First-principles data

Crystal; Space group; Method; Result
Li2MnIrO6; #5; r2SCAN+SOC; "magnetocrystalline anisotropy coefficient 20.1 MJ/m³; magnetic anisotropy energy (MAE) 6.5 meV per magnetic atom"
VCoNi2; #119; r2SCAN+SOC; "magnetocrystalline anisotropy coefficient 0.20 MJ/m³; magnetic anisotropy energy (MAE) 0.028 meV per magnetic atom"
TiCrGe; #139; r2SCAN+SOC; "magnetocrystalline anisotropy coefficient 0.091 MJ/m³; magnetic anisotropy energy (MAE) 0.026 meV per magnetic atom"
Sr2CrRuO6; #12; r2SCAN+SOC; "magnetocrystalline anisotropy coefficient 0.094 MJ/m³; magnetic anisotropy energy (MAE) 0.035 meV per magnetic atom"
Ba3V2O3S4; #173; r2SCAN+SOC; "magnetocrystalline anisotropy coefficient 0.038 MJ/m³; magnetic anisotropy energy (MAE) 0.063 meV per magnetic atom"
ZrMnAl; #38; r2SCAN+SOC; "magnetocrystalline anisotropy coefficient 0.0050 MJ/m³; magnetic anisotropy energy (MAE) 0.0016 meV per magnetic atom"
Hf4Fe3Ir; #47; r2SCAN+SOC; "magnetocrystalline anisotropy coefficient 0.58 MJ/m³; magnetic anisotropy energy (MAE) 0.16 meV per magnetic atom"
VPd5; #65; r2SCAN+SOC; "magnetocrystalline anisotropy coefficient 0.031 MJ/m³; magnetic anisotropy energy (MAE) 0.017 meV per magnetic atom"
Ca2Ag2IrO6; #12; r2SCAN+SOC; "magnetocrystalline anisotropy coefficient 11.3 MJ/m³; magnetic anisotropy energy (MAE) 12 meV per magnetic atom"
Ti3Mn4P4; #71; r2SCAN+SOC; "magnetocrystalline anisotropy coefficient 0.10 MJ/m³; magnetic anisotropy energy (MAE) 0.023 meV per magnetic atom"
Fe4Pd15Te; #123; r2SCAN+SOC; "magnetocrystalline anisotropy coefficient -0.47 MJ/m³; magnetic anisotropy energy (MAE) -0.22 meV per magnetic atom"
Fe2CoB2; #71; r2SCAN+SOC; "magnetocrystalline anisotropy coefficient 0.043 MJ/m³; magnetic anisotropy energy (MAE) 0.0039 meV per magnetic atom"
FeCo5; C2/m; r2SCAN+SOC; "magnetocrystalline anisotropy coefficient 0.056 MJ/m³; magnetic anisotropy energy (MAE) 0.0039 meV per magnetic atom"
Sc6Mn2Ag; Immm; r2SCAN+SOC; "magnetocrystalline anisotropy coefficient 0.034 MJ/m³; magnetic anisotropy energy (MAE) 0.021 meV per magnetic atom"
FeAgZn4; P4/mmm; r2SCAN+SOC; "magnetocrystalline anisotropy coefficient 0.062 MJ/m³; magnetic anisotropy energy (MAE) 0.033 meV per magnetic atom; μ₀H_K 0.42 T; magnetic hardness parameter κ 0.75; theoretical (BH)_max 27 kJ/m³"
Fe5Co2; #139; r2SCAN+SOC; "magnetocrystalline anisotropy coefficient -0.0012 MJ/m³; magnetic anisotropy energy (MAE) -0.0001 meV per magnetic atom"
Sc5CoAu4; #123; r2SCAN+SOC; "magnetocrystalline anisotropy coefficient -0.46 MJ/m³; magnetic anisotropy energy (MAE) -0.53 meV per magnetic atom"
RbOsBr6; #166; r2SCAN+SOC; "magnetocrystalline anisotropy coefficient 4.08 MJ/m³; magnetic anisotropy energy (MAE) 6.4 meV per magnetic atom"
VRu3; #194; r2SCAN+SOC; "magnetocrystalline anisotropy coefficient -0.12 MJ/m³; magnetic anisotropy energy (MAE) -0.042 meV per magnetic atom"
Ni5Ge; #67; r2SCAN+SOC; "magnetocrystalline anisotropy coefficient 0.20 MJ/m³; magnetic anisotropy energy (MAE) 0.020 meV per magnetic atom"
Co6AlSi; #123; r2SCAN+SOC; "magnetocrystalline anisotropy coefficient 0.16 MJ/m³; magnetic anisotropy energy (MAE) 0.015 meV per magnetic atom; μ₀H_K 0.33 T; magnetic hardness parameter κ 0.37; theoretical (BH)_max 231 kJ/m³"
Ni4PdCu4; #139; r2SCAN+SOC; "magnetocrystalline anisotropy coefficient 0.25 MJ/m³; magnetic anisotropy energy (MAE) 0.041 meV per magnetic atom"
WCo3; #139; r2SCAN+SOC; "magnetocrystalline anisotropy coefficient -1.15 MJ/m³; magnetic anisotropy energy (MAE) -0.16 meV per magnetic atom"
HfFeAl; #74; r2SCAN+SOC; "magnetocrystalline anisotropy coefficient 0.47 MJ/m³; magnetic anisotropy energy (MAE) 0.14 meV per magnetic atom; μ₀H_K 3.3 T; magnetic hardness parameter κ 2.18; theoretical (BH)_max 25 kJ/m³"
YNi9In2; #166; r2SCAN+SOC; "magnetocrystalline anisotropy coefficient -0.29 MJ/m³; magnetic anisotropy energy (MAE) -0.032 meV per magnetic atom"
hexagonal gadolinium oxide; -; r2SCAN+SOC; "magnetocrystalline anisotropy coefficient 0.094 MJ/m³; magnetic anisotropy energy (MAE) 0.021 meV per magnetic atom"
Mg3Co7B2; #166; r2SCAN+SOC; "magnetocrystalline anisotropy coefficient -0.31 MJ/m³; magnetic anisotropy energy (MAE) -0.040 meV per magnetic atom"
Fe2MnAl; #71; r2SCAN+SOC; "magnetocrystalline anisotropy coefficient 0.18 MJ/m³; magnetic anisotropy energy (MAE) 0.019 meV per magnetic atom"
Rb2LaGdO4; #164; r2SCAN+SOC; "magnetocrystalline anisotropy coefficient 0.036 MJ/m³; magnetic anisotropy energy (MAE) 0.034 meV per magnetic atom"
Sc5MgCo4; P4/mmm; r2SCAN+SOC; "magnetocrystalline anisotropy coefficient -0.024 MJ/m³; magnetic anisotropy energy (MAE) -0.0064 meV per magnetic atom"
CrCoNi6; #38; r2SCAN+SOC; "magnetocrystalline anisotropy coefficient 0.17 MJ/m³; magnetic anisotropy energy (MAE) 0.013 meV per magnetic atom; μ₀H_K 1.5 T; magnetic hardness parameter κ 1.63; theoretical (BH)_max 16 kJ/m³"
Ca3Ni7Pd2; #166; r2SCAN+SOC; "magnetocrystalline anisotropy coefficient -0.16 MJ/m³; magnetic anisotropy energy (MAE) -0.025 meV per magnetic atom"